First-principles data

clean Ag(111) single-crystal surface, ordered monolayer of the thiol C11H24OS (R-SH → RS* + ½ H2, R = 11-hydroxyundecyl), 5.56 molecules per nm², 2 per cell by BEEF-vdW on rev-vdW-DF2 geometries (remark: not checked against measurements; without the metal adatoms that real thiolates bind) -> reaction energy per molecule (from the uncoated surface and the gas, negative if favourable) -1.00 eV
NiSi2 (Fm-3m), F trapped at a vacancy of Si, F next to 1 Si and 1 Ni, including the vacancy's formation, F taken from F2 gas, removed Si referred to the pure element by RPBE on rescaled r2SCAN geometries (remark: not checked against measurements) -> solution energy (without zero-point energy) -0.62 eV, solution energy (with zero-point energy from r2SCAN) -0.59 eV
gas-phase reaction PtH2F4 + H2 → PtH3F3 + HF by PBE0-D3(BJ)//ωB97X-D3(BJ) (remark: the same calculation in ωB97M-V missed its lab check on transition metals' reaction enthalpies; a species has a lower, rearranged form; strong spin-orbit coupling is left out) -> reaction enthalpy at 298 K 208.5 kJ/mol
amorphous In-Ga-Zn oxide (In:Ga:Zn = 1:3:6), O atom (bonded to 2 Ga and 1 Zn; 3.42 Å from the defect) at interstitial H (charge +1; as a hydroxyl; nearest metals Zn at 2.3 Å, Zn at 2.4 Å, Zn at 2.8 Å, Zn at 2.9 Å and In at 2.9 Å) by DFT (r2SCAN) (remark: not checked against measurements; a learned potential made the glass; without the cell's charged background, about 0.2 eV higher per unit of positive charge; with the core hole its sign may differ) -> initial-state O 1s binding-energy shift (relative to its element's mean in the defect-free film) 0.36 eV, initial-state O 1s binding-energy shift (relative to the same atom without the defect) 0.13 eV
H_1 on Mg(0001) by transition-state theory on RPBE with r2SCAN+rVV10's prefactor (remark: the same calculation in r2SCAN+rVV10 missed its lab check on barriers) -> rate per path of hopping in the easiest direction (25 °C) 3.1e+10 s⁻¹, rate per path of hopping in the easiest direction (100 °C) 1.1e+11 s⁻¹, rate per path of hopping in the easiest direction (250 °C) 4.3e+11 s⁻¹
the aqueous conversion of [Co(C6H12NO4)(H2O)2]⁺ (distorted octahedral, quartet, ligand bound by 2 alcohol OH, 1 amine N and 1 carboxyl O, protonated at coordinated alcohol O ×2) to [Co(C6H12NO4)(H2O)3]⁺ (octahedral, quartet, ligand bound by 1 alcohol OH, 1 amine N and 1 carboxyl O, protonated at alcohol O and coordinated alcohol O), balanced by liquid water; ligand, in any protonation state: bicinate by ωB97M-V/SMD//B3LYP-D4 with no outer waters (remark: not checked against measurements) -> standard Gibbs energy change at 25 °C 21.9 kJ/mol
amorphous indium gallium oxide with an atomic In:Ga ratio of 1:2, In atom (bonded to 5 O; to 6 O without the defect; 2.50 Å from the defect) at an O vacancy (charge 0; the missing O was bonded to 2 In and 1 Ga; nearest metals Ga at 1.4 Å, In at 2.1 Å, In at 2.5 Å, Ga at 2.9 Å and Ga at 3.3 Å) by HSE06 on r2SCAN geometries (remark: such values missed their lab check, which had only other elements; a learned potential made the glass) -> quadrupole coupling C_Q of ¹¹⁵In 179 MHz
interstitial indium near the interface between amorphous HfO2 and the underlying amorphous InGaZn4O7, 1.6 Å into the amorphous InGaZn4O7 from interface 1, bonded to 5 O at charge +3, Fermi level at the VBM of amorphous InGaZn4O7, against tetragonal In by hybrid DFT (HSE06) (remark: one site in one model; includes a wider rearrangement of the stack; not converged with the cell's size; a hybrid's energy for a metal is a doubtful reference; not checked against measurements) -> formation energy (charge +3) -7.07 eV
amorphous In-Ga-Zn oxide (In:Ga:Zn = 3:1:2), O atom (of a hydroxyl; neighbours Zn at 2.01 Å (which has 4 O), Ga at 2.04 Å (5 O), Zn at 2.23 Å (5 O); H at 0.987 Å; 0.99 Å from the defect) at interstitial H (charge +1; as a hydroxyl; nearest metals In at 2.5 Å, Zn at 2.5 Å, Zn at 2.5 Å, Ga at 2.7 Å and Ga at 3.0 Å) by r2SCAN with half a core hole (remark: such values missed their lab check; a learned potential made the glass) -> shift of the onset of the O K-edge absorption (relative to the same atom without the defect) 1.68 eV, shift of the centroid of the O K-edge absorption (relative to the same atom without the defect) 1.31 eV
cubic hafnium monocarbide (HfC) (No. 225), Sb diffusion by exchange with a vacancy, on C's site, paired with a vacancy of C, rich limits set by the pure elements or spontaneous vacancies, ignoring other compounds by DFT (r2SCAN) (remark: this method missed its lab check; diffusion in real samples may be far faster) -> activation energy of diffusion with equilibrium vacancies (Hf-rich) 3.83 eV, activation energy of diffusion with equilibrium vacancies (C-rich) 5.27 eV
Ge(110) with a monolayer of H (one on each outermost Ge atom), etch step (*Ge)(*GeH)2GeH + CF2(g) → (*Ge)(*GeH)GeH-CF2-*GeH (CF2 inserting into the Ge-Ge chain bond), 1.36 nm² cell by transition-state theory on HSE06-D3(BJ)//r2SCAN+rVV10 with a ωB97M-V cluster correction (remark: r2SCAN+rVV10 missed its lab check on barriers; a barrierless path may exist) -> log10 of the rate of crossing the barrier in s⁻¹ (from the gas at 1 Torr, per free site, 25 °C) -17.9, log10 of the rate of crossing the barrier in s⁻¹ (from the gas at 1 Torr, per free site, 250 °C) -9.6, log10 of the rate of crossing the barrier in s⁻¹ (from the gas at 1 Torr, per free site, 600 °C) -5.0, log10 of the rate constant of crossing the barrier in s⁻¹ (from the adsorbed state, 25 °C) -9.6
gas-phase protolysis Ru(C2H5)Cp(CO)2 + HBr → RuCpBr(CO)2 + C2H6 by transition-state theory with Eckart tunneling on PBE0-D3(BJ)//ωB97X-D3(BJ) (remark: the same calculation in ωB97M-V missed its lab check on rates) -> log10 of the rate constant in cm³ molecule⁻¹ s⁻¹ (100 °C, high-pressure limit) -21.5, log10 of the rate constant in cm³ molecule⁻¹ s⁻¹ (200 °C, high-pressure limit) -19.9, log10 of the rate constant in cm³ molecule⁻¹ s⁻¹ (300 °C, high-pressure limit) -18.8, log10 of the rate constant in cm³ molecule⁻¹ s⁻¹ (400 °C, high-pressure limit) -18.0